First-principles data

Task: estimate the r²SCAN result for Ba2Mg4CoPt [C2/m, No. 12] (2:2 superlattice) (remark: doubtful: it includes the strain energy of another functional's geometry).
Answer: heat of formation -0.22 eV/atom

Task: estimate the PBEsol result for La2ZrTiSiGe [P2221, No. 17] (1:1 superlattice).
Answer: heat of formation -0.63 eV/atom

Task: estimate the LAK result for TiCu2 [P6/mmm] (remark: doubtful: it includes the strain energy of another functional's geometry).
Answer: heat of formation -0.02 eV/atom

Q: What does PET-OMAD-S (machine-learned potential) give for InAu3Sb [Pmmn, No. 59]?
A: The heat of formation is -0.09 eV/atom.

Task: estimate the LDA result for VCoSi [P63/mmc] (remark: doubtful: it includes the strain energy of another functional's geometry).
Answer: heat of formation -0.58 eV/atom

Q: What does HSE06 give for PtAlIn [P4/nmm, No. 129] (1:1 superlattice)?
A: The heat of formation is -0.81 eV/atom.

Task: estimate the r2SCAN-L result for HfNiAuSi2 [I-4m2, No. 119] (remark: doubtful: it includes the strain energy of another functional's geometry).
Answer: heat of formation -0.31 eV/atom

Task: estimate the r²SCAN result for AgScS2 [I-42d].
Answer: heat of formation -1.30 eV/atom

Task: estimate the GAM result for CrHfCN [I-4m2, No. 119] (1:1 superlattice) (remark: doubtful: it includes the strain energy of another functional's geometry).
Answer: heat of formation -0.10 eV/atom

Q: What does HSE06 give for HfBiSb [P4/nmm, No. 129] (1:1 superlattice)?
A: The heat of formation is -0.25 eV/atom.

Task: estimate the HSE06 result for CdTiGa2 [P4/mmm, No. 123].
Answer: heat of formation -0.24 eV/atom

Q: What does PBEsol give for PtSiGe [P4/nmm, No. 129] (1:1 superlattice)?
A: The heat of formation is -0.43 eV/atom.